r²SCAN+rVV10 run on PVS2Se2 in P3m1 finished: average DOS within approximately ±0.2 eV of the Fermi level = 0.220 states/eV per atom, DOS spin polarization near E_F = -20.67 %, highest spin magnetic moment among all atomic sites = 0.881 μB
DFT (PBE) run on SrSc2PbO6 in P4/mmm, at 2 GPa finished: average DOS within approximately ±0.2 eV of the Fermi level = 0.975 states/eV per atom